{"compound": "monoclinic ZrO2", "system": "vanadium-on-Zr substitution, charge +1, atom: O with 1 V at 1.73 Å and 2 Zr at 2.33 to 2.34 Å, 1.7 Å from the defect", "method": "r²SCAN ΔSCF", "remark": "such values missed their lab check", "O 1s binding energy shift with respect to the corresponding site in the pristine bulk [eV]": 0.96, "O 1s core-level binding energy shift relative to the average over O sites in the perfect crystal [eV]": 0.73, "O 1s BE shift due to initial-state effects, relative to the same lattice site in the pristine bulk [eV]": 1.55, "final-state relaxation contribution to the O 1s BE shift from the perfect-lattice value at the same site [eV]": -0.59}
{"compound": "Si0.5Ge0.5(100)-(2×1) with the dangling bond of every dimer atom saturated by one Cl", "method": "r²SCAN on r²SCAN+rVV10 geometries", "remark": "one random arrangement of the alloy", "electronic relative permittivity at the centre of a thin slab, normal to its plane": 12.5}
{"compound": "wurtzite ZnO doped with 50% Mg on the cation sites", "system": "(0001) film, equibiaxial strain -3%, one SQS realization, cell contents Zn24Mg24O48", "method": "r²SCAN+rVV10", "density [g/cm3]": 4.443, "effective polar phonon frequency (⊥ c) [cm-1]": 482, "effective IR-active phonon frequency for E ∥ c [cm-1]": 466}
{"compound": "amorphous indium zinc oxide with an atomic In:Zn ratio of 1:3", "system": "O atom (neighbours Zn at 1.88 Å (which has 4 O), Zn at 2.02 Å (5 O), Zn at 2.06 Å (4 O), In at 2.32 Å (4 O); 3.4 Å from the defect) at an O vacancy (charge 0; the missing O was bonded to 1 In and 3 Zn; nearest metals Zn at 1.7 Å, In at 1.9 Å, Zn at 1.9 Å, Zn at 2.2 Å and Zn at 3.0 Å), broadening width 1 eV, energies corrected to reproduce the experimental peak in ZnO", "method": "LAK with a full core hole on r²SCAN geometries", "remark": "not checked against measurements; a learned potential made the glass; it may ionize in a larger cell", "O K-edge absorption cross section at the 1st of 4 peaks [Mb]": 0.75, "cross section at the 2nd of 4 maxima in the O K-edge NEXAFS [Mb]": 0.77, "O K-edge XANES peak cross-section (peak 3 of 4) [Mb]": 0.62, "cross section at the 4th of 4 maxima in the O K-edge XANES [Mb]": 0.61}
{"compound": "clean W(100) surface", "system": "one impact of a neutral 15 eV He atom, incident along the normal, on a line that passes 1.45 Å from W at the top and 1.70 Å from W at the top, slab at 0 K", "method": "r²SCAN molecular dynamics", "remark": "one trajectory, not a mean", "residual kinetic energy of the retained atoms when the run ends at 113 fs [eV]": 1.19, "final potential energy gain after 113 fs [eV]": 1.41, "E_diss (damping into the surrounding solid, end of the 113 fs run) [eV]": 0.21}
{"compound": "Ir(CH3C(O)CC(CH3)O)(acac)2 adsorbed on Ir(111) precovered with 15.5 Si per nm²", "system": "1.61 nm² cell, acac: acetylacetonate", "method": "RPBE//rev-vdW-DF2", "remark": "the same calculation in rev-vdW-DF2 missed its lab check on clean surfaces; an adsorbed state may be short-lived; it binds differently on the clean surface", "ΔΔE_ads vs. clean surface (positive = weaker binding) [eV]": -0.55}
{"compound": "amorphous Ga2O3 (a-Ga2O3)", "system": "O atom (bonded to 3 Ga at 1.87 to 1.88 Å), pristine structure from quench run 2", "method": "r²SCAN with semicore states", "remark": "such values missed their lab check; a learned potential made the glass", "electric quadrupole coupling constant C_Q of the O-17 nucleus [MHz]": 5.68}
{"compound": "hafnium zirconium oxide HfZrO4", "space_group": "P-1, no. 2", "system": "B-on-Hf substitution, ordered structure, atoms exchanged with the bulk elements", "method": "r²SCAN with HSE06 band edges", "remark": "not checked against measurements", "E_form (E_F at midgap) [eV]": 5.71, "favored charge state for the Fermi level at the gap center [e]": -1}
{"compound": "bulk Si (Fd-3m) containing B_Si defects at a site fraction of 0.463% (2.3×10²⁰ cm⁻³)", "system": "periodically repeated neutral dopants, lattice constants fixed at the undoped r2SCAN values, no SOC", "method": "TASK on r²SCAN geometries", "remark": "not checked against measurements", "band velocity at the Fermi surface normalized to the undoped band's (corrected for the dopant array's band folding)": 0.99, "Bloch spectral weight of the unfolded band at the Fermi level E_F [%]": 99, "B-projected weight of the band at E_F [%]": 0.9, "band weight on replaced host atom (undoped, at FS) [%]": 0.5}
{"compound": "the reaction CCCC* → CCC* + C* on Al/Ni-terminated NiAl(110)", "method": "harmonic transition-state theory on optB88-vdW//rev-vdW-DF2", "remark": "the same calculation in rev-vdW-DF2 missed its lab check on barriers", "log10 k_f(200 °C) in s⁻¹": -3.9, "log10 k_f(300 °C) in s⁻¹": -1.1, "log10 k_f(400 °C) in s⁻¹": 0.9, "common logarithm of the rate constant of the back reaction in s⁻¹ per site, at 300 °C and unit coverages": -0.5}
{"compound": "aluminum arsenide AlAs", "space_group": "F-43m, no. 216", "system": "CTB on (111), ortho-twin", "method": "DFT (r2SCAN)", "normal displacement across the fault (positive for expansion) [Å]": 0.01, "fault-induced potential step ΔV (electron potential energy), crossing towards the cation face [eV]": 0.024}
{"compound": "amorphous gallium zinc oxide with an atomic Ga:Zn ratio of 1:5", "system": "Zn atom (neighbours O at 1.89, 1.99 and 2.08 Å; H at 1.56 Å; nearest metal Zn at 2.80 Å; 1.56 Å from the defect) at an O vacancy holding one H (charge -1; as H on metal; the missing O was bonded to 4 Zn; nearest metals Zn at 1.7 Å, Zn at 2.1 Å, Zn at 2.2 Å, Zn at 2.7 Å and Ga at 3.1 Å)", "method": "DFT (r2SCAN)", "remark": "not checked against measurements; a learned potential made the glass; it may ionize in a larger cell; metals trap two of the electrons, and in HSE06 such forms are almost never as stable as charge +1; without the cell's charged background, about 0.2 eV higher per unit of positive charge; with the core hole its sign may differ", "initial-state Zn 1s core-level binding energy shift relative to the Zn average in the defect-free film [eV]": 0.19, "initial-state chemical shift of the Zn 1s XPS binding energy from the same atom's defect-free value [eV]": 0.32}
{"compound": "single gas-phase pair of neutral Mn and Cu atoms", "system": "lowest state identified, spin-unrestricted SCF", "method": "scalar-relativistic Hartree-Fock", "remark": "unlike r2SCAN's", "number of excess majority-spin electrons at a distance of 0.5 Å": 4, "number of excess majority-spin electrons at a distance of 0.6 Å": 4, "number of excess majority-spin electrons at a distance of 1.1 Å": 4, "number of excess majority-spin electrons at a distance of 1.3 Å": 6}
{"compound": "a Si dangling bond (backed by two Si and one O) near the interface of Hf0.5Zr0.5O2/SiO2 on Si(001)", "system": "0.5 Å into the Si from interface 4, the lower (001) face of Si against SiO2, total charge 0, reaction: Si• + H2 → Si-H + H", "method": "LC-ωPBE", "remark": "one path at one site in one model; the released atom ends up bonded, not free; the same calculation in HSE06 missed its lab check", "initial-state energy on the reaction path, measured from the bare neutral dangling bond and isolated H2 [eV]": -0.10, "E_TS − E(DB⁰) − E(H2, gas) [eV]": 0.84, "energy of the final state with respect to the neutral dangling bond plus free H2 [eV]": -0.62, "reaction energy for infinitely separated reactants and products [eV]": 0.79}
{"compound": "Mo(110) with 3.6×10¹⁴ I/cm² on its terrace", "system": "etch step *MoI + *I → MoI2(g) (the Mo is an adatom, and takes I from the terrace), 1.12 nm² slab cell", "method": "r²SCAN+rVV10", "remark": "other bonds change too; the open-shell product is less sure", "ΔE_ZPE for the reaction to the separated products [eV]": -0.04}
{"compound": "perovskite BaTiO3 containing 1 Ba vacancy and 2 interstitial H per 8 formula units", "system": "stress-free P1 cell, most stable ordering found, pseudocubic frame with a ≤ b ≤ c", "method": "r²SCAN+rVV10", "remark": "not checked against measurements; includes local shifts around the defects", "average polar displacement of Ti along a [Å]": 0.031, "mean polar displacement Δ_Ti along b [Å]": 0.115, "average Ti polar off-centering along c [Å]": 0.125}